Calculated properties

## Al7P2AsSb4 (space group R3m), Ge substituting for Sb (site 1 of 4), 1 in 16
HSE06 results
calculated gap between filled and empty levels: 0.000 eV